Crystal, Symmetry, System, Theory, Remark, Result
amorphous InGaZnO4 (quenching rate = 270 K/ps) with one O atom replaced by N, -, "O site with d(O–Ga) = 1.89 Å and d(O–Zn) = 2.04, 2.04, 2.10 Å in the defect-free cell", r2SCAN meta-GGA, "a learned potential made the glass; not checked against measurements, and a related check on crystals missed; one site in one model; may include the glass's own relaxation", trap level Et − Ev (+1/-1) 0.89 eV
zinc-blende BP, F-43m, La on B's site, HSE06 hybrid DFT, not converged with the cell's size; less sure for a partly filled d or f shell, trap level Et − Ev (+1/0) 0.55 eV; trap depth Ec − Et (+1/0) 1.41 eV
ferroelectric orthorhombic HfO2, -, "Ta-for-Hf substitution, spin state with total moment 0 μB for defect charge +1 and 1 μB for defect charge 0", r2SCAN meta-GGA, this method missed its lab check, trap level Et − Ev (+1/0) 3.95 eV; trap depth Ec − Et (+1/0) 0.98 eV
GeAsSe, Pnna, F on Se's site, HSE06 hybrid DFT, a charge may not be stable; this method missed its lab check, trap level Et − Ev (+1/0) 1.24 eV; trap depth Ec − Et (+1/0) 1.07 eV; trap level Et − Ev (0/-1) 1.36 eV; trap depth Ec − Et (0/-1) 0.95 eV
low quartz (SiO2), -, "native Si interstitial, overall spin moment 0 μB when the defect charge is +2, 1 μB when it is +1, metastable arrangement when it is +1", HISS, this method missed its lab check, trap level Et − Ev (+2/+1) 5.56 eV; trap depth Ec − Et (+2/+1) 3.42 eV
vanadium on Mo's site beside a vacancy of Te in free-standing monolayer 2H-MoTe2, -, -, r²SCAN+rVV10 with spin–orbit coupling, such values missed their lab check, trap level Et − Ev (+1/0) -0.14 eV; trap depth Ec − Et (+1/0) 1.17 eV; (+1/0) transition level referenced to vacuum -5.08 eV; trap level Et − Ev (0/-1) 0.40 eV; trap depth Ec − Et (0/-1) 0.63 eV; (0/-1) transition level referenced to vacuum -4.54 eV
4H-SiC, -, "vacancy–B defect pair (V_C–B_Si), most stable configuration of each charge state", r2SCAN meta-GGA, its two charges lie on unlike sites or axes; not checked against measurements, "trap level Et − Ev (+1/0) 1.76 eV; pressure dependence of the (+1/0) level above EV, d(ET − EV)/dP 0 meV/GPa; pressure coefficient of EC − ε(+1/0) 2 meV/GPa"
zinc blende ZnS, -, "vacancy–vacancy defect pair (V_S–V_S), most stable configuration of each charge state", DD-r²SCAN, not checked against measurements, "trap level Et − Ev (0/-2) 3.14 eV; pressure dependence of the (0/-2) level above EV, d(ET − EV)/dP -39 meV/GPa; pressure coefficient of EC − ε(0/-2) 101 meV/GPa"